Computed values

Bi3TaO8 (Pc) by r2SCAN+rVV10 -> net magnetization 0.0 μB per atom
SmIrSb (Pnma) by r2SCAN+rVV10 (remark: 4f moments left out) -> net magnetization 0.0 μB per atom
Sr2PdGa (R3m) by r2SCAN+rVV10 -> net magnetization 0.0 μB per atom
SrB4O7 (Pmn21) by DFT (r2SCAN) -> net magnetization 0.0 μB per atom
MgCd2Se2S (Cmc21) by DFT (r2SCAN) -> net magnetization 0.0 μB per atom
Pd6Ag3Te (C2/m) by DFT (r2SCAN) -> net magnetization 0.0 μB per atom
FeB-type MnB (Pnma) by DFT (r2SCAN) -> net magnetization 1.0 μB per atom [experiment: saturation moment per atom = 0.96 μB (0 K)]
ScVO4 (Cmcm) by DFT (r2SCAN) -> net magnetization 0.0 μB per atom
Na2Ti6O13 (C2/m) by r2SCANh -> net magnetization 0.0 μB per atom
LiTaO3 (Pnma) by DFT (r2SCAN) -> net magnetization 0.0 μB per atom
Sc2RhGa (P4/mmm) by DFT (r2SCAN) -> net magnetization 0.0 μB per atom
V3Zn (Pm-3n) by DFT (PBEsol) -> net magnetization 0.0 μB per atom